Crystal & Symmetry & Theory & Bulk modulus (K) [GPa] & Modulus of elasticity in shear [GPa] & Young modulus [GPa] \\
\hline
MoPt2-type VPt$_2$ & - & r2SCAN & 271 & 122 & 318 \\
CsRbI3 & Cm & r2SCAN+rVV10 & 11 & 6 & 14 \\
PbThTe & P4/nmm & r2SCAN+rVV10 & 75 & 41 & 105 \\
spinel MgRh2O4 & Fd-3m & r2SCAN & 188 & 58 & 157 \\
Ho$_2$CrO$_6$ & C2/c & r2SCAN & 134 & 36 & 99 \\
NaBeF$_3$ (sodium trifluoroberyllate) & P2$_1$ & r2SCAN+rVV10 & 33 & 15 & 39 \\
CaLaMg$_2$ & Fm$\bar{3}$m & r2SCAN & 31 & 18 & 46 \\
NdCdOBr$_3$ & P$\bar{3}$m1 & r2SCAN+rVV10 & 28 & 14 & 37 \\
NiCrF$_6$ & R$\bar{3}$ & r2SCAN+U & 37 & 38 & 85 \\
Pb$_3$Te$_2$I$_2$ & R$\bar{3}$m & r2SCAN+rVV10 & 24 & 13 & 33 \\